Relaxed structures from a DFT study of interstitial C near the interface of nitrided SiO2 on 4H-SiC(11-20)

They can include metastable forms and reference structures, such as a clean host or a free molecule. Learned potentials proposed many of the starting structures, and made any amorphous part.

A periodic cell (C137H8N24O120Si214, charge +1, net moment 1 μB), relaxed in HSE06:
503
Lattice="10.6618 10.0772 0 -10.6618 10.0772 0 0.2082 1.0451 27.3764" pbc="T T T"
Si -8.031 10.232 0.62
Si 2.631 10.245 0.616
C -7.941 12.196 0.586
C 2.721 12.205 0.579
Si 0.948 2.873 0.668
Si -0.709 5.384 0.717
Si -4.464 7.812 0.733
Si 6.194 7.811 0.729
C -4.362 9.685 0.719
C 6.302 9.686 0.717
Si -2.651 10.477 0.746
Si 8.011 10.477 0.748
Si 0.947 12.957 0.657
Si -0.712 15.461 0.698
Si 4.589 5.277 0.798
Si 0.938 7.839 0.788
Si -4.397 12.924 0.808
Si 6.261 12.925 0.804
Si 4.589 15.355 0.8
Si 0.938 17.909 0.8
N -4.45 4.599 0.915
N 0.873 4.636 0.869
N -6.033 7.03 0.924
N 4.625 7.028 0.923
N -0.648 7.131 0.918
N -9.658 9.595 0.871
N 1.005 9.6 0.868
N -2.814 12.223 0.931
N 7.847 12.224 0.928
N -4.453 14.675 0.915
N 0.872 14.717 0.87
N -0.648 17.208 0.919
C -1.73 4.662 2.14
C -7.043 9.65 2.141
C 3.618 9.653 2.137
C 0.039 12.2 2.146
C -1.73 14.74 2.135
Si 0.074 0.231 2.189
C 0.037 2.121 2.151
Si -1.754 2.77 2.194
C 3.579 4.633 2.233
Si -3.5 5.279 2.216
Si 1.818 5.267 2.22
C 1.877 7.147 2.23
C -3.454 7.166 2.165
C 7.206 7.165 2.162
Si -7.013 7.744 2.225
Si 3.647 7.746 2.222
Si -1.68 7.795 2.197
C -1.699 9.696 2.167
C 8.962 9.695 2.168
Si -5.287 10.335 2.217
Si 0.075 10.312 2.186
Si 5.374 10.335 2.215
Si -7.081 12.814 2.223
Si -1.752 12.85 2.192
Si 3.579 12.816 2.216
C 3.58 14.713 2.234
Si 1.816 15.344 2.22
Si -3.499 15.356 2.213
C 1.879 17.223 2.24
Si -1.681 17.87 2.196
C -5.319 12.216 2.263
C 5.343 12.217 2.26
Si 0.916 2.747 3.737
Si -0.841 5.279 3.739
Si -4.362 7.794 3.744
Si 6.299 7.793 3.741
C -4.376 9.686 3.739
C 0.938 9.682 3.749
C 6.285 9.686 3.737
Si -7.945 10.289 3.722
Si -2.594 10.322 3.744
Si 2.718 10.291 3.719
Si 8.067 10.321 3.745
C -7.972 12.188 3.739
C 2.69 12.19 3.736
Si 0.916 12.824 3.733
Si -0.841 15.356 3.735
C 0.933 4.639 3.758
C -4.379 4.656 3.77
Si 4.494 5.269 3.772
C -6.141 7.169 3.778
C -0.83 7.179 3.759
C 4.519 7.17 3.775
Si 0.958 7.789 3.763
C -9.724 9.681 3.752
C -2.6 12.224 3.761
C 8.06 12.223 3.762
Si -4.392 12.84 3.776
Si 6.269 12.839 3.774
C -4.379 14.733 3.769
C 0.932 14.717 3.759
Si 4.493 15.346 3.773
C -0.83 17.256 3.76
Si 0.958 17.865 3.768
Si 0.058 0.236 5.292
C 0.047 2.129 5.283
Si -1.725 2.758 5.298
C -1.724 4.647 5.28
C 3.603 4.636 5.296
Si -3.498 5.28 5.298
Si 1.827 5.27 5.292
C -3.484 7.173 5.282
C 1.843 7.166 5.292
C 7.177 7.174 5.28
Si -7.041 7.792 5.299
Si -1.712 7.797 5.293
Si 3.62 7.793 5.296
C -7.048 9.681 5.271
C -1.717 9.685 5.282
C 3.613 9.682 5.268
C 8.944 9.685 5.283
Si -5.269 10.313 5.28
Si 0.059 10.313 5.289
Si 5.392 10.313 5.278
C -5.283 12.207 5.296
C 0.047 12.206 5.281
C 5.378 12.207 5.294
Si -7.064 12.824 5.283
Si -1.724 12.835 5.296
Si 3.597 12.824 5.281
C -1.724 14.725 5.279
C 3.602 14.713 5.297
Si 1.826 15.346 5.292
Si -3.498 15.357 5.297
C 1.843 17.243 5.296
Si -1.712 17.874 5.293
Si 0.939 2.754 6.821
C -4.389 4.647 6.829
C 0.941 4.642 6.826
Si -0.831 5.278 6.819
Si 4.497 5.274 6.828
C -6.156 7.17 6.832
C -0.824 7.171 6.823
C 4.506 7.17 6.83
Si -4.381 7.796 6.816
Si 0.951 7.794 6.823
Si 6.281 7.796 6.814
C -9.715 9.682 6.83
C -4.385 9.684 6.815
C 0.947 9.683 6.828
C 6.277 9.684 6.814
Si -7.941 10.314 6.817
Si -2.609 10.318 6.82
Si 2.721 10.314 6.815
Si 8.053 10.317 6.821
C -7.948 12.207 6.824
C -2.616 12.211 6.831
C 2.714 12.207 6.822
C 8.045 12.211 6.831
Si -4.393 12.836 6.827
Si 0.939 12.831 6.819
Si 6.268 12.835 6.826
C -4.389 14.724 6.829
C 0.94 14.719 6.826
Si -0.832 15.355 6.819
Si 4.496 15.351 6.829
C -0.824 17.248 6.823
Si 0.951 17.871 6.825
C -3.488 7.173 8.345
C 7.174 7.173 8.344
Si -5.276 10.319 8.348
Si 5.386 10.319 8.346
C 0.05 2.13 8.357
Si -1.726 2.756 8.366
C -1.724 4.644 8.356
C 3.606 4.645 8.36
Si -3.497 5.28 8.358
Si 1.831 5.276 8.357
C 1.842 7.17 8.35
Si -7.046 7.796 8.364
Si -1.714 7.796 8.353
Si 3.616 7.797 8.361
C -7.052 9.686 8.358
C -1.717 9.685 8.355
C 3.61 9.686 8.355
C 8.945 9.684 8.357
Si 0.057 10.315 8.368
C -5.284 12.212 8.354
C 0.05 12.208 8.355
C 5.378 12.212 8.353
Si -7.059 12.834 8.364
Si -1.726 12.833 8.365
Si 3.603 12.834 8.363
C -1.723 14.722 8.356
C 3.606 14.723 8.361
Si -3.497 15.357 8.358
Si 1.83 15.353 8.358
C 1.842 17.248 8.353
Si -1.714 17.873 8.353
Si 0.058 20.392 8.37
Si 0.932 2.752 9.896
C 0.938 4.641 9.89
C -4.389 4.65 9.892
Si -0.837 5.273 9.892
Si 4.5 5.28 9.889
C -6.148 7.177 9.9
C -0.819 7.168 9.881
C 4.514 7.177 9.896
Si -4.374 7.8 9.877
Si 0.957 7.793 9.882
Si 6.289 7.8 9.876
C -9.713 9.683 9.918
C -4.383 9.688 9.875
C 0.948 9.683 9.915
C 6.28 9.687 9.873
Si -7.939 10.315 9.903
Si -2.607 10.318 9.891
Si 2.723 10.315 9.9
Si 8.056 10.317 9.893
C -7.951 12.21 9.908
C -2.621 12.212 9.903
C 2.71 12.211 9.907
C 8.041 12.211 9.904
Si -4.396 12.839 9.884
Si 0.932 12.83 9.894
Si 6.266 12.839 9.883
C -4.389 14.728 9.893
C 0.938 14.719 9.891
Si -0.837 15.351 9.893
Si 4.499 15.357 9.891
C -0.819 17.246 9.882
Si 0.958 17.87 9.885
C 0.041 2.127 11.43
C -1.738 4.639 11.435
C 3.619 4.656 11.424
Si -3.51 5.286 11.426
Si 1.835 5.267 11.416
C -3.48 7.182 11.404
C 1.854 7.174 11.401
C 7.183 7.182 11.402
Si -7.028 7.798 11.442
Si -1.695 7.799 11.411
Si 3.634 7.799 11.435
C -7.048 9.695 11.447
C -1.72 9.691 11.429
C 3.613 9.696 11.444
C 8.943 9.691 11.432
Si -5.263 10.324 11.404
Si 5.399 10.324 11.401
C -5.282 12.225 11.414
C 0.04 12.205 11.427
C 5.38 12.225 11.412
Si -7.069 12.841 11.446
Si -1.743 12.823 11.45
Si 3.592 12.842 11.446
C -1.738 14.717 11.436
C 3.619 14.734 11.425
Si 1.834 15.345 11.418
Si -3.51 15.363 11.427
C 1.854 17.251 11.405
Si -1.693 17.876 11.413
Si -1.743 2.745 11.451
Si 0.056 10.309 11.462
Si 0.057 20.385 11.468
Si -0.816 5.284 12.937
C -0.767 7.17 12.939
C -4.366 9.693 12.941
C 6.297 9.693 12.938
Si -0.817 15.363 12.943
C -0.766 17.248 12.941
Si 0.89 2.72 12.993
C 0.931 4.624 12.96
Si 4.482 5.29 12.98
C -6.103 7.173 13.008
C 4.559 7.172 12.998
Si -4.339 7.798 12.958
Si 1 7.789 12.951
Si 6.324 7.799 12.955
Si -7.953 10.338 12.99
Si -2.591 10.3 12.991
Si 2.707 10.339 12.986
Si 8.074 10.299 12.995
C -7.997 12.222 13.025
C -2.645 12.205 13.025
C 2.663 12.223 13.025
C 8.018 12.204 13.026
Si -4.412 12.848 12.964
Si 0.889 12.801 12.989
Si 6.249 12.849 12.963
C -4.396 14.739 13.005
C 0.93 14.703 12.96
C 6.266 14.739 13.003
Si 4.48 15.367 12.982
Si 1.002 17.866 12.958
C 0.952 9.678 13.062
C 0.954 19.755 13.069
N 2.019 7.106 14.216
N -5.439 12.219 14.241
N 5.218 12.222 14.235
N 2.021 17.184 14.222
N -0.089 2.006 14.305
N 3.491 4.626 14.293
N -3.331 7.139 14.252
N -1.652 9.578 14.324
N 9.015 9.58 14.332
Si 5.347 10.462 14.348
N -0.093 12.086 14.296
N 3.49 14.705 14.294
N -3.332 17.22 14.251
Si -3.418 5.385 14.442
Si 1.885 5.373 14.384
Si -1.722 7.817 14.408
Si -5.312 10.458 14.357
Si -7.018 12.952 14.447
Si 3.64 12.955 14.449
Si -3.417 15.466 14.446
Si 1.882 15.451 14.388
Si -1.72 17.895 14.412
Si -1.669 2.766 14.513
C -1.662 4.67 14.526
Si -7.07 7.826 14.468
Si 3.591 7.824 14.451
C -7.009 9.691 14.466
C 3.652 9.688 14.462
Si -0.073 10.341 14.529
Si -1.671 12.848 14.513
C -1.664 14.75 14.532
Si -0.063 20.411 14.548
H -7.519 10.048 15.37
H 3.143 10.044 15.367
O -4.319 10.119 15.579
O 6.347 10.137 15.566
O 0.921 5.164 15.706
O -1.02 7.113 15.725
O 0.918 15.24 15.706
O -1.018 17.194 15.725
O -4.193 4.951 15.794
H -2.242 12.352 15.784
H 8.42 12.356 15.787
O -4.199 15.043 15.798
Si -0.677 5.507 15.877
O 4.176 7.322 15.885
O -6.49 7.351 15.913
Si -0.679 15.587 15.896
O -7.513 12.607 15.981
O 3.148 12.611 15.984
O 0.414 9.941 16.063
O 0.437 20.005 16.079
O 4.155 4.687 17.118
Si 6.39 10.031 17.143
O 4.158 14.768 17.111
Si -4.25 10.025 17.156
Si -4.927 15.142 17.213
Si 5.736 15.14 17.207
O -1.1 5.07 17.389
Si -6.021 7.614 17.43
Si 4.629 7.611 17.397
Si -7.308 13.394 17.393
Si 3.338 13.409 17.396
O -1.105 15.159 17.399
O -5.494 9.126 17.642
O 5.126 9.134 17.593
O 7.754 9.339 17.588
O -2.864 9.353 17.594
Si 0.528 10.051 17.677
Si 0.526 20.06 17.707
O -4.827 6.572 17.761
O 5.806 6.574 17.774
O -4.216 11.498 17.766
O 6.414 11.497 17.769
O 0.397 1.452 18.148
O 1.932 3.569 18.098
O 0.345 11.579 18.123
O 1.913 13.662 18.082
O 2 9.581 18.174
O -4.251 14.091 18.228
O 6.411 14.091 18.228
O -8.72 9.44 18.27
O 3.394 7.415 18.432
O -6.418 12.576 18.48
O 4.227 12.594 18.489
O 3.441 17.442 18.481
O -0.54 9.184 18.576
O -0.597 19.246 18.555
Si -4.812 12.654 18.69
Si 5.83 12.66 18.692
Si 0.971 2.658 19.02
Si -0.782 5.022 18.954
Si -2.105 9.322 19.004
Si 8.516 9.296 19.001
Si 0.94 12.775 19.017
Si -0.782 15.139 18.978
Si 2.788 8.666 19.239
O 0.452 6.069 19.286
Si -7.922 8.528 19.349
O 0.436 16.157 19.318
O -0.291 3.576 19.457
O -0.33 13.663 19.452
O -2.691 8.04 19.802
O -2.777 18.127 19.804
O -2.011 5.501 19.896
O 8.258 10.608 19.93
O -2.041 15.605 19.892
O 3.977 9.383 20.035
O -2.385 10.603 19.957
O -6.745 9.358 20.079
O -4.345 12.427 20.203
O 6.309 12.432 20.204
O 1.793 12.243 20.281
O -8.86 12.255 20.318
O 1.717 8.146 20.37
Si 0.632 7.018 20.548
O 1.788 18.003 20.512
Si 0.657 16.886 20.749
Si -2.235 6.854 20.766
Si -2.228 16.965 20.767
Si 7.2 11.302 20.938
Si -3.453 11.312 20.959
O -0.764 17.503 21.233
O -0.742 7.35 21.285
O -4.521 10.181 21.446
Si -6.102 9.807 21.483
Si 4.563 9.817 21.476
O 6.141 10.189 21.465
O 3.722 11.13 21.848
Si -8.333 11.886 21.783
Si 2.332 11.931 21.757
O -6.916 11.143 21.88
O 1.023 15.81 21.906
C 1.403 5.861 22.014
O -3.188 6.617 22.025
O -3.197 16.72 22.026
O -2.613 12.072 22.116
O 8.056 12.058 22.096
O 2.555 5.85 22.176
O -6.34 8.609 22.54
O 4.307 8.598 22.506
O -9.488 10.998 22.493
O 1.164 11.063 22.481
O 2.643 13.257 22.633
O 2.56 3.151 22.68
O -0.981 4.117 22.661
O -0.982 14.213 22.67
O -3.663 14.323 22.941
O 7.004 14.309 22.944
Si 8.292 13.336 23.045
Si -2.342 13.379 23.045
Si 0.18 15.256 23.177
Si -3.825 5.809 23.297
Si -3.818 15.9 23.29
Si 0.111 5.05 23.376
O -5.352 6.323 23.548
O 5.307 6.337 23.545
Si -5.721 7.9 23.846
Si 4.935 7.911 23.83
O -0.451 6.367 24.039
O -0.481 16.463 23.992
O -4.26 8.526 24.068
O 6.378 8.566 24.061
Si -9.653 10.771 24.087
Si 1.006 10.869 24.079
Si 2.317 13.488 24.203
O 1.214 14.646 24.246
Si 2.316 3.302 24.274
O 1.16 4.436 24.392
O -0.545 10.749 24.439
O 10.118 10.714 24.441
O -8.783 9.514 24.546
O 1.876 9.604 24.537
O -2.104 12.878 24.571
O 8.592 12.857 24.559
O -2.945 5.986 24.652
O -2.972 16.087 24.664
O 1.638 12.159 24.819
O -8.997 12.04 24.858
O -3.114 10.537 25.016
O 7.548 10.534 25.029
O -6.65 8.227 25.137
O 3.976 8.243 25.101
O -1.781 8.277 25.051
O -7.062 13.787 25.124
O 3.6 13.827 25.105
Si -1.566 16.754 25.131
O -1.791 18.352 25.063
Si -1.581 6.69 25.167
Si 7.415 8.944 25.212
Si -3.24 8.956 25.215
Si -1.785 11.432 25.202
Si 8.887 11.402 25.211
Si -7.819 9.15 25.795
Si 2.831 9.188 25.774
O -1.133 6.133 26.605
O -3.749 8.41 26.636
O 6.885 8.408 26.628
O -7.285 10.478 26.623
O 3.38 10.496 26.62
Si 4.042 14.069 26.64
O -1.128 16.217 26.591
Si -6.613 14.057 26.659
H 0.416 3.604 26.809
O 1.881 8.374 26.799
O -1.513 11.404 26.785
O 9.162 11.409 26.79
O 5.594 13.55 26.847
H 0.417 13.695 26.796
O 1.895 18.427 26.827
O 4.114 5.606 26.863
O -5.065 13.541 26.854
O 4.117 15.694 26.864
H -4.693 11.077 27.207
H 5.97 11.079 27.205

A periodic cell (C137H8N24O120Si214), relaxed in HSE06:
503
Lattice="10.6618 10.0772 0 -10.6618 10.0772 0 0.2082 1.0451 27.3764" pbc="T T T"
Si -8.033 10.231 0.612
Si 2.63 10.24 0.613
C -7.944 12.196 0.583
C 2.721 12.202 0.58
Si 0.942 2.871 0.662
Si -0.721 5.38 0.714
Si -4.468 7.811 0.731
Si 6.196 7.81 0.727
C -4.363 9.684 0.72
C 6.301 9.684 0.719
Si -2.653 10.477 0.743
Si 8.011 10.476 0.744
Si 0.948 12.955 0.656
Si -0.711 15.46 0.696
Si 4.586 5.277 0.797
Si 0.937 7.836 0.785
Si -4.404 12.924 0.803
Si 6.261 12.924 0.805
Si 4.588 15.354 0.801
Si 0.939 17.907 0.8
N -4.453 4.597 0.921
N 0.865 4.634 0.871
N -6.035 7.027 0.931
N 4.626 7.027 0.926
N -0.648 7.129 0.922
N -9.659 9.592 0.873
N 1.003 9.598 0.869
N -2.819 12.223 0.932
N 7.845 12.222 0.935
N -4.455 14.674 0.917
N 0.872 14.714 0.874
N -0.648 17.206 0.923
C -7.045 9.65 2.14
C 3.617 9.652 2.138
C 0.037 12.199 2.146
C -1.731 14.739 2.135
Si 0.073 0.23 2.188
C 0.036 2.12 2.154
Si -1.755 2.77 2.197
C 3.576 4.633 2.234
C -1.732 4.661 2.151
Si -3.501 5.278 2.217
Si 1.813 5.265 2.216
C 1.876 7.146 2.23
C -3.455 7.165 2.166
C 7.206 7.165 2.164
Si -7.015 7.744 2.226
Si 3.647 7.745 2.22
Si -1.681 7.793 2.196
C -1.701 9.695 2.167
C 8.96 9.694 2.17
Si -5.29 10.334 2.215
Si 0.073 10.31 2.184
Si 5.373 10.334 2.214
Si -7.086 12.812 2.216
Si -1.755 12.849 2.19
Si 3.578 12.814 2.216
C 3.579 14.711 2.236
Si 1.816 15.343 2.221
Si -3.501 15.355 2.212
C 1.877 17.222 2.244
Si -1.682 17.869 2.196
C -5.322 12.216 2.262
C 5.341 12.216 2.262
Si 0.914 2.746 3.735
Si -0.843 5.278 3.741
Si -4.363 7.793 3.742
Si 6.298 7.792 3.74
C -4.377 9.685 3.739
C 0.937 9.681 3.749
C 6.285 9.685 3.738
Si -7.946 10.289 3.72
Si -2.595 10.321 3.742
Si 2.717 10.29 3.718
Si 8.066 10.32 3.744
C -7.974 12.188 3.739
C 2.689 12.189 3.737
Si 0.914 12.823 3.732
Si -0.843 15.355 3.734
C 0.931 4.639 3.76
C -4.381 4.655 3.773
Si 4.492 5.269 3.77
C -6.142 7.169 3.78
C -0.831 7.179 3.761
C 4.518 7.169 3.776
Si 0.957 7.788 3.761
C -9.725 9.681 3.753
C -2.602 12.223 3.761
C 8.059 12.222 3.765
Si -4.394 12.839 3.773
Si 6.268 12.839 3.775
C -4.38 14.733 3.769
C 0.931 14.716 3.76
Si 4.492 15.346 3.773
C -0.831 17.256 3.762
Si 0.957 17.865 3.769
Si 0.057 0.236 5.291
C 0.046 2.129 5.285
Si -1.726 2.758 5.299
C -1.725 4.647 5.284
C 3.602 4.636 5.296
Si -3.499 5.28 5.299
Si 1.826 5.269 5.291
C -3.485 7.174 5.283
C 1.843 7.166 5.292
C 7.176 7.173 5.281
Si -7.042 7.793 5.299
Si -1.712 7.797 5.292
Si 3.62 7.793 5.295
C -7.049 9.682 5.271
C -1.718 9.685 5.282
C 3.613 9.682 5.269
C 8.943 9.685 5.284
Si -5.27 10.312 5.278
Si 0.058 10.313 5.288
Si 5.392 10.312 5.278
C -5.284 12.207 5.296
C 0.046 12.206 5.281
C 5.377 12.207 5.296
Si -7.065 12.823 5.281
Si -1.726 12.835 5.295
Si 3.596 12.823 5.281
C -1.725 14.724 5.279
C 3.601 14.713 5.298
Si 1.825 15.346 5.292
Si -3.499 15.357 5.296
C 1.843 17.243 5.298
Si -1.713 17.873 5.292
Si 0.938 2.754 6.821
C -4.389 4.647 6.831
C 0.94 4.643 6.826
Si -0.832 5.278 6.821
Si 4.496 5.274 6.827
C -6.156 7.17 6.833
C -0.824 7.172 6.824
C 4.505 7.17 6.83
Si -4.381 7.797 6.816
Si 0.951 7.794 6.822
Si 6.28 7.796 6.814
C -9.716 9.683 6.831
C -4.386 9.685 6.815
C 0.946 9.683 6.827
C 6.276 9.685 6.815
Si -7.941 10.314 6.817
Si -2.609 10.318 6.819
Si 2.72 10.314 6.815
Si 8.053 10.317 6.821
C -7.948 12.207 6.824
C -2.617 12.212 6.831
C 2.713 12.207 6.823
C 8.045 12.211 6.833
Si -4.394 12.836 6.826
Si 0.938 12.831 6.818
Si 6.268 12.836 6.827
C -4.389 14.724 6.829
C 0.94 14.72 6.827
Si -0.832 15.355 6.818
Si 4.496 15.351 6.829
C -0.824 17.249 6.824
Si 0.951 17.871 6.826
C -3.488 7.174 8.345
C 1.842 7.171 8.35
C 7.174 7.173 8.344
Si -5.276 10.319 8.348
Si 5.387 10.319 8.347
C 0.05 2.131 8.358
Si -1.726 2.756 8.367
C -1.723 4.645 8.357
C 3.606 4.646 8.36
Si -3.497 5.281 8.359
Si 1.831 5.276 8.357
Si -7.046 7.797 8.365
Si -1.714 7.796 8.353
Si 3.616 7.797 8.361
C -7.052 9.687 8.358
C -1.718 9.685 8.355
C 3.61 9.687 8.355
C 8.945 9.685 8.357
Si 0.058 10.315 8.367
C -5.284 12.212 8.354
C 0.05 12.208 8.355
C 5.378 12.212 8.354
Si -7.059 12.834 8.364
Si -1.726 12.834 8.365
Si 3.603 12.835 8.363
C -1.724 14.722 8.356
C 3.606 14.723 8.361
Si -3.497 15.358 8.358
Si 1.83 15.354 8.357
C 1.842 17.248 8.353
Si -1.714 17.873 8.353
Si 0.058 20.393 8.371
Si 0.932 2.753 9.897
C 0.939 4.642 9.89
C -4.388 4.651 9.893
Si -0.837 5.274 9.894
Si 4.5 5.281 9.889
C -6.148 7.178 9.9
C -0.819 7.17 9.881
C 4.514 7.178 9.895
Si -4.373 7.801 9.878
Si 0.958 7.794 9.882
Si 6.289 7.801 9.876
C -9.713 9.684 9.919
C -4.382 9.689 9.875
C 0.949 9.684 9.914
C 6.28 9.688 9.873
Si -7.938 10.316 9.903
Si -2.606 10.319 9.891
Si 2.724 10.316 9.9
Si 8.057 10.319 9.893
C -7.951 12.211 9.908
C -2.621 12.212 9.903
C 2.711 12.212 9.907
C 8.042 12.212 9.905
Si -4.396 12.84 9.884
Si 0.932 12.831 9.894
Si 6.266 12.84 9.885
C -4.388 14.728 9.892
C 0.939 14.72 9.89
Si -0.837 15.352 9.893
Si 4.5 15.358 9.891
C -0.818 17.247 9.882
Si 0.959 17.872 9.885
C 0.042 2.129 11.431
C -1.737 4.641 11.436
C 3.62 4.657 11.423
Si -3.509 5.287 11.428
Si 1.835 5.268 11.417
C -3.479 7.183 11.403
C 1.855 7.175 11.4
C 7.184 7.183 11.401
Si -7.027 7.8 11.442
Si -1.693 7.8 11.412
Si 3.635 7.8 11.435
C -7.048 9.697 11.447
C -1.719 9.693 11.428
C 3.614 9.697 11.443
C 8.944 9.692 11.432
Si -5.262 10.325 11.405
Si 5.4 10.325 11.402
C -5.281 12.226 11.413
C 0.041 12.207 11.425
C 5.381 12.226 11.412
Si -7.069 12.842 11.447
Si -1.742 12.824 11.45
Si 3.593 12.843 11.447
C -1.738 14.719 11.436
C 3.62 14.735 11.425
Si 1.835 15.347 11.418
Si -3.509 15.364 11.427
C 1.855 17.253 11.404
Si -1.693 17.878 11.413
Si -1.742 2.746 11.453
Si 0.058 10.31 11.461
Si 0.058 20.386 11.469
Si -0.814 5.286 12.942
C -0.765 7.172 12.937
C -4.364 9.694 12.942
C 6.298 9.695 12.938
Si -0.817 15.364 12.943
C -0.765 17.25 12.939
Si 0.891 2.722 12.995
C 0.933 4.626 12.959
Si 4.483 5.291 12.98
C -6.102 7.174 13.007
C 4.56 7.174 12.995
Si -4.336 7.799 12.959
Si 1.002 7.791 12.952
Si 6.325 7.8 12.955
Si -7.951 10.34 12.992
Si -2.589 10.301 12.992
Si 2.709 10.341 12.988
Si 8.075 10.301 12.997
C -7.995 12.223 13.027
C -2.644 12.206 13.023
C 2.664 12.225 13.025
C 8.019 12.206 13.028
Si -4.411 12.849 12.964
Si 0.889 12.803 12.988
Si 6.25 12.851 12.965
C -4.395 14.74 13.004
C 0.931 14.705 12.959
C 6.268 14.741 13.004
Si 4.482 15.369 12.983
Si 1.003 17.868 12.957
C 0.954 9.681 13.059
C 0.956 19.757 13.069
N 2.022 7.108 14.212
N -5.437 12.22 14.24
N 5.218 12.224 14.235
N -3.33 17.221 14.248
N 2.022 17.186 14.219
N -0.088 2.006 14.304
N 3.493 4.627 14.291
N -3.327 7.141 14.25
N -1.648 9.581 14.322
N 9.017 9.581 14.33
N -0.093 12.09 14.291
N 3.49 14.707 14.292
Si -3.414 5.387 14.446
Si 1.887 5.375 14.386
Si -1.718 7.819 14.41
Si -5.307 10.459 14.362
Si 5.35 10.464 14.352
Si -3.418 15.467 14.447
Si 1.883 15.453 14.388
Si -1.72 17.897 14.411
Si -1.667 2.77 14.518
C -1.658 4.673 14.529
Si -7.069 7.827 14.468
Si 3.595 7.825 14.452
C -7.006 9.692 14.467
C 3.655 9.691 14.462
Si -0.068 10.343 14.529
Si -1.67 12.85 14.513
Si -7.016 12.954 14.452
Si 3.641 12.957 14.453
C -1.663 14.752 14.53
Si -0.061 20.412 14.553
H -7.516 10.048 15.371
H 3.145 10.042 15.368
O -4.312 10.119 15.58
O 6.359 10.144 15.562
O 0.924 5.165 15.703
O -1.013 7.117 15.721
O 0.918 15.242 15.703
O -1.016 17.195 15.722
O -4.193 4.955 15.793
H -2.242 12.354 15.782
H 8.421 12.356 15.788
O -4.2 15.044 15.796
Si -0.673 5.51 15.893
O -6.49 7.346 15.907
O 4.19 7.321 15.875
Si -0.679 15.589 15.896
O 0.43 9.946 16.05
O -7.508 12.606 15.982
O 3.147 12.618 15.984
O 0.438 20 16.078
O 4.157 4.683 17.112
Si 6.395 10.035 17.143
O 4.162 14.773 17.106
Si -4.251 10.021 17.162
Si -4.929 15.144 17.214
Si 5.74 15.144 17.21
O -1.096 5.074 17.393
Si -6.025 7.615 17.427
Si 4.626 7.615 17.397
Si -7.309 13.394 17.401
Si 3.342 13.415 17.399
O -1.106 15.162 17.397
O -5.513 9.132 17.626
O 5.132 9.136 17.576
O -2.882 9.334 17.608
O 7.759 9.345 17.592
Si 0.544 10.055 17.672
Si 0.527 20.066 17.711
O -4.828 6.578 17.756
O 5.807 6.577 17.769
O -4.217 11.499 17.761
O 6.413 11.503 17.76
O 0.397 1.458 18.133
O 1.932 3.563 18.095
O 0.367 11.593 18.096
O 1.92 13.68 18.086
O 2.016 9.588 18.156
O -4.246 14.092 18.222
O 6.411 14.092 18.227
O -8.72 9.44 18.269
O 3.386 7.414 18.41
O -0.545 9.21 18.543
O -6.412 12.577 18.481
O 4.229 12.598 18.488
O 3.433 17.44 18.47
O -0.596 19.251 18.558
Si -4.807 12.655 18.691
Si 5.834 12.661 18.694
Si 0.959 2.666 19.022
Si -0.762 5.049 18.969
Si -2.095 9.311 19.011
Si 8.517 9.305 19.009
Si 0.945 12.779 19.01
Si -0.782 15.139 18.977
Si 2.763 8.648 19.245
O 0.459 6.077 19.291
Si -7.92 8.528 19.346
O 0.437 16.157 19.313
O -0.306 3.574 19.44
O -0.331 13.661 19.443
O -2.671 8.044 19.823
O -2.771 18.129 19.806
O -2.021 5.505 19.884
O -2.38 10.609 19.945
O 8.257 10.614 19.936
O -2.04 15.606 19.889
O 3.98 9.364 20.018
O -6.734 9.346 20.071
O -4.33 12.432 20.2
O 6.307 12.431 20.203
O 1.694 8.153 20.344
O -8.875 12.236 20.31
O 1.79 12.249 20.278
O 1.792 17.999 20.509
Si 0.731 6.912 20.655
Si 0.66 16.884 20.746
Si -2.186 6.852 20.784
Si -2.225 16.966 20.769
Si -3.444 11.308 20.953
Si 7.196 11.305 20.95
O -0.759 17.501 21.232
O -0.71 7.317 21.291
O -4.519 10.184 21.438
O 6.137 10.181 21.449
Si -6.102 9.816 21.476
Si 4.559 9.799 21.458
O 3.718 11.117 21.828
O -6.914 11.154 21.849
Si -8.339 11.893 21.78
Si 2.334 11.922 21.75
O 1.027 15.803 21.898
O -3.175 6.616 22.027
O -3.185 16.715 22.031
C 1.405 5.878 22.084
O -2.603 12.063 22.114
O 8.033 12.054 22.116
O 2.56 5.924 22.45
O -6.35 8.628 22.542
O 4.316 8.601 22.509
O -9.475 10.975 22.49
O 1.16 11.068 22.479
O 2.654 13.246 22.63
O 2.553 3.145 22.674
O -1.011 4.112 22.665
O -0.97 14.202 22.672
O -3.649 14.314 22.937
Si -2.334 13.369 23.043
O 6.98 14.306 22.951
Si 8.291 13.352 23.051
Si 0.189 15.249 23.173
Si 0.16 5.064 23.308
Si -3.827 5.81 23.288
Si -3.812 15.89 23.29
O -5.361 6.332 23.524
O 5.323 6.325 23.554
Si -5.724 7.902 23.836
Si 4.927 7.892 23.822
O -0.468 16.456 23.992
O -0.477 6.315 24.079
O -4.27 8.538 24.068
O 6.374 8.55 24.069
Si -9.638 10.775 24.087
Si 1.01 10.863 24.075
Si 2.324 13.479 24.197
O 1.229 14.644 24.24
Si 2.29 3.325 24.262
O 1.072 4.355 24.431
O -0.538 10.737 24.447
O 10.13 10.741 24.446
O 1.887 9.606 24.536
O -8.811 9.487 24.557
O -2.097 12.865 24.57
O 8.549 12.856 24.575
O -2.995 5.995 24.674
O -2.957 16.068 24.664
O 1.637 12.156 24.817
O -8.927 12.008 24.852
O -3.107 10.523 25.03
O 7.555 10.52 25.035
O -6.657 8.219 25.132
O 3.983 8.237 25.107
O -1.787 8.252 25.072
O -7.077 13.807 25.117
O 3.604 13.818 25.106
Si -1.559 16.746 25.125
O -1.787 18.341 25.059
Si -1.596 6.653 25.167
Si -3.238 8.937 25.214
Si 7.417 8.933 25.208
Si -1.78 11.419 25.203
Si 8.883 11.411 25.206
Si -7.826 9.139 25.79
Si 2.836 9.178 25.769
O -1.185 6.122 26.637
O -3.767 8.405 26.637
O 6.899 8.4 26.635
O -7.286 10.461 26.63
O 3.381 10.489 26.623
Si -6.624 14.063 26.642
Si 4.044 14.065 26.638
O -1.121 16.212 26.59
H 0.402 3.596 26.813
O 1.883 8.373 26.801
O -1.508 11.407 26.788
O 9.159 11.406 26.791
H 0.417 13.694 26.796
O 1.901 18.414 26.838
O 4.11 5.611 26.868
O -5.074 13.545 26.853
O 5.593 13.546 26.853
O 4.115 15.689 26.868
H -4.694 11.074 27.206
H 5.971 11.075 27.204
